Calculated properties

formula & symmetry & system & functional & result \\
\hline
rhombohedral SnGeSTe & R3m, #160 & S-site P, 14.3% P doping & r2SCAN meta-GGA & length of lattice vector a 4.074 angstrom; lattice constant c 22.35 angstrom; mean dopant-site bond length (CN = 6) 2.801 angstrom; relative change in volume per atom -0.556 % \\
trigonal GaIn2Sb3 & P3m1, #156 & In-site Sn (site 2 of 2), sublattice concentration 1/8 & DFT (PBEsol) & length of lattice vector a 4.530 angstrom; lattice constant c 11.15 angstrom; mean dopant-site bond length (CN = 4) 2.850 angstrom; relative change in volume per atom 1.178 % \\
trigonal GeSiCSn & P3m1, #156 & Sn-site As, sublattice concentration 1/9 & DFT (PBEsol) & length of lattice vector a 3.701 angstrom; lattice constant c 6.142 angstrom; mean dopant-site bond length (CN = 3) 2.174 angstrom; relative change in volume per atom -0.643 % \\
monoclinic Na9Sb2P & C2/m, #12 & Sb-site S, sublattice concentration 1/4 & DFT (PBEsol) & length of lattice vector a 8.911 angstrom; unit cell dimension b 15.57 angstrom; lattice constant c 5.102 angstrom; mean dopant-site bond length (CN = 14) 3.422 angstrom; relative change in volume per atom -0.549 % \\